First-principles data

Within the Boltzmann equation for a metal (on r²SCAN's electron-phonon coupling, with PBEsol's spin-orbit correction), Sr7Bi3O2 (I4/mmm) is found to have a conduction-electron mean free path at 300 K calculated with r2SCAN plus any correction for spin-orbit interaction of 6.6 nm, an electron-phonon resistivity ρe-ph at T = 300 K of 107.18 μΩ·cm, a r2SCAN resistivity of a square wire of width 8 nm at 300 K, including any spin-orbit correction of 133.6 μΩ·cm, a Drude relaxation time at 300 K (r2SCAN, with any spin-orbit correction) of 13.1 fs, a resistivity anisotropy ρ_max/ρ_min (r2SCAN, with any spin-orbit correction) of 2.63 and a minimum over directions of the phonon-limited resistivity ρ at 300 K (r2SCAN, with SOC correction if any) of 85.02 μΩ·cm. LiDy2TaO6 (P2_1/c) was studied in r²SCAN+rVV10, where its formation energy from the elements equals -3.50 eV per atom. Within r²SCAN+rVV10 with independent particles and HSE06's gap, at 589 nm, SrTb2S4 (Pnma) (remark: 4f levels left out) is found to have a double refraction at 589 nm (if that is longer than the direct-gap wavelength) of 0.061 and a n at 589 nm (for ħω < direct Eg) of 2.49. Within Boltzmann equation in r²SCAN, CsTa3O8 (R-3m) (temperature: 300) is found to have an average phonon linewidth-to-frequency ratio at 300 K from the Boltzmann transport equation with r2SCAN of 21.71 %. ScAlO3 (C2/m) was studied in r²SCAN+rVV10, where its bulk modulus B0 equals 172 GPa. Experiment gives ScAlO3 (orthorhombic perovskite, Pnma) a bulk modulus of 218 GPa (298 K). LiBO2 (Pbcm) (gap: HSE06, wavelength: 589, thickness: 500) was studied in r2SCAN, where its theoretical Kane energy EP of the lowest direct interband transition equals 1.37 eV. MgAu2Ga (P6_3/mmc) was studied in r²SCAN, from the Fermi surface, where its average plasma frequency equals 6.44 eV. Within r2SCAN, TlBaAg2Cu2Se4 (Cmm2) (remark: the magnetic order is undecided) is found to have a largest atomic magnetic moment of 0.10 Bohr magnetons, a magnetisation μ0M of 0.03 T, a spin polarization ratio at the Fermi energy (absolute value) of 9 % and a lowest energy among non-FM spin configurations, referenced to FM of 2 meV per magnetic atom. Within r²SCAN+rVV10, GeSi3 (P-4m2) is found to have a G-modulus of 66 GPa and a Young's modulus E of 160 GPa. Within r2SCAN, a (221)-oriented FeNi2Pt surface (Cmcm) is found to have a γ_surf of 2.22 J m-2. Within r2SCAN, a (110)-oriented ThSb2O7 surface (Imma) (remark: may be polar) is found to have a γ_surf of 1.43 J m-2. Rb2O2 (Immm) was studied in r2SCAN, where its volume equals 22.1 Å3/atom. Within HSE06 with spin-orbit coupling, AgOCN (P2_1/m) is found to have a conduction-band-edge spin splitting calculated with HSE06 of 0.000 meV, a bandgap calculated using HSE06 with SOC of 4.42 eV, a HSE06 spin-splitting energy ΔE at the VBM of 0.000 meV, a VBM k-linear spin-splitting strength (HSE06+SOC) of 0.00 eV Å, a HSE06 k-linear spin-splitting coefficient at the CBM of 0.00 eV Å and an Eg^dir − Eg (HSE06+SOC) of 0.24 eV. Within r²SCAN+rVV10, AgCu2TaS4 (P-42m) is found to have a crystallographic density Dx of 5.07 g/cm³, a ΔE vs. competing phases of 8 meV/atom and a cohesive energy (E_coh) of 4.66 eV per atom. Within ensemble Monte Carlo (on r²SCAN's valleys corrected by HSE06), AgInSiSe4 (I-4) is found to have a drop in electron drift velocity from its peak to its value at twice the peak field of 24 %, a peak electron drift velocity of 1.33 10⁷ cm/s, a field strength at which the electron drift velocity rises to 90% of its maximum of 27 kV/cm, an electron drift mobility in the field direction from Monte Carlo simulation of 550 cm²/(V s), a threshold field Eth for peak electron velocity of 38 kV/cm and a mean electron energy ⟨E⟩ (F = 100 kV/cm) of 0.437 eV. AlSbO4 (Cmmm) was studied in DD-r²SCANH with spin-orbit coupling, where its theoretical Eg equals 5.26 eV.